Computed values

Na2Ba(SeO3)2 in No. 2 | r2SCAN shifted to the HSE06 gap | threshold energy for direct absorption of 1 per micrometer: 5.77 eV | calculated blueshift of the absorption onset from the bandgap: 0.07 eV | threshold energy for direct absorption of 10 per micrometer: 5.88 eV | 589 nm absorption coefficient due to k-conserving transitions: 0.00 per μm | ideal PCE at 0.5 μm absorber thickness (direct transitions only): 0.0 %
Pb2HgNpO6 in R3 | r2SCAN shifted to the HSE06 gap | threshold energy for direct absorption of 1 per micrometer: 3.29 eV | calculated blueshift of the absorption onset from the bandgap: 0.61 eV | threshold energy for direct absorption of 10 per micrometer: 3.60 eV | 589 nm absorption coefficient due to k-conserving transitions: 0.00 per μm | ideal PCE at 0.5 μm absorber thickness (direct transitions only): 1.6 %
Cs2PdBr3F in No. 38 | r2SCAN+rVV10 shifted to the HSE06 gap | threshold energy for direct absorption of 1 per micrometer: 3.46 eV | calculated blueshift of the absorption onset from the bandgap: 0.65 eV | threshold energy for direct absorption of 10 per micrometer: 3.97 eV | 589 nm absorption coefficient due to k-conserving transitions: 0.00 per μm | ideal PCE at 0.5 μm absorber thickness (direct transitions only): 1.6 %
BaMgNiF7 in No. 14 | r2SCAN+U shifted to the HSE06 gap | threshold energy for direct absorption of 1 per micrometer: 3.19 eV | calculated blueshift of the absorption onset from the bandgap: 0.08 eV | threshold energy for direct absorption of 10 per micrometer: 4.96 eV | 589 nm absorption coefficient due to k-conserving transitions: 0.00 per μm | ideal PCE at 0.5 μm absorber thickness (direct transitions only): 2.4 %
Mg2InNbO6 in No. 146 | r2SCAN shifted to the HSE06 gap | threshold energy for direct absorption of 1 per micrometer: 5.15 eV | calculated blueshift of the absorption onset from the bandgap: 0.27 eV | threshold energy for direct absorption of 10 per micrometer: 5.36 eV | 589 nm absorption coefficient due to k-conserving transitions: 0.00 per μm | ideal PCE at 0.5 μm absorber thickness (direct transitions only): 0.0 %
CsSrH2F in No. 123 | r2SCAN shifted to the HSE06 gap | threshold energy for direct absorption of 1 per micrometer: 3.81 eV | calculated blueshift of the absorption onset from the bandgap: 0.04 eV | threshold energy for direct absorption of 10 per micrometer: 5.25 eV | 589 nm absorption coefficient due to k-conserving transitions: 0.00 per μm | ideal PCE at 0.5 μm absorber thickness (direct transitions only): 0.2 %
Rb3SiS3 in C2/m | r2SCAN+rVV10 shifted to the HSE06 gap | threshold energy for direct absorption of 1 per micrometer: 3.97 eV | calculated blueshift of the absorption onset from the bandgap: 0.25 eV | threshold energy for direct absorption of 10 per micrometer: 4.50 eV | 589 nm absorption coefficient due to k-conserving transitions: 0.00 per μm | ideal PCE at 0.5 μm absorber thickness (direct transitions only): 0.0 %
C11H8FNO in P-1 | r2SCAN+rVV10 shifted to the HSE06 gap | threshold energy for direct absorption of 1 per micrometer: 3.52 eV | calculated blueshift of the absorption onset from the bandgap: 0.11 eV | threshold energy for direct absorption of 10 per micrometer: 3.59 eV | 589 nm absorption coefficient due to k-conserving transitions: 0.00 per μm | ideal PCE at 0.5 μm absorber thickness (direct transitions only): 1.1 %
Fr2GaCl5 in No. 107 | r2SCAN+rVV10 shifted to the HSE06 gap | threshold energy for direct absorption of 1 per micrometer: 5.28 eV | calculated blueshift of the absorption onset from the bandgap: 0.38 eV | threshold energy for direct absorption of 10 per micrometer: 5.94 eV | 589 nm absorption coefficient due to k-conserving transitions: 0.00 per μm | ideal PCE at 0.5 μm absorber thickness (direct transitions only): 0.0 %
Bi5O7Br in No. 64 | r2SCAN shifted to the HSE06 gap + SOC | threshold energy for direct absorption of 1 per micrometer: 3.77 eV | calculated blueshift of the absorption onset from the bandgap: 0.19 eV | threshold energy for direct absorption of 10 per micrometer: 4.04 eV | 589 nm absorption coefficient due to k-conserving transitions: 0.00 per μm | ideal PCE at 0.5 μm absorber thickness (direct transitions only): 0.4 %
K5NaBr6 in C2/m | r2SCAN+rVV10 shifted to the HSE06 gap | threshold energy for direct absorption of 1 per micrometer: 5.60 eV | calculated blueshift of the absorption onset from the bandgap: 0.02 eV | threshold energy for direct absorption of 10 per micrometer: 6.34 eV | 589 nm absorption coefficient due to k-conserving transitions: 0.00 per μm | ideal PCE at 0.5 μm absorber thickness (direct transitions only): 0.0 %
BiTeO4 in C2 | r2SCAN shifted to the HSE06 gap | threshold energy for direct absorption of 1 per micrometer: 3.95 eV | calculated blueshift of the absorption onset from the bandgap: 0.21 eV | threshold energy for direct absorption of 10 per micrometer: 4.24 eV | 589 nm absorption coefficient due to k-conserving transitions: 0.00 per μm | ideal PCE at 0.5 μm absorber thickness (direct transitions only): 0.1 %